La6As2S in No. 12 by PBEsol → bulk modulus K 49 GPa
Ba2SeH2 in No. 164 by r2SCAN → electron band mass 0.66 mₑ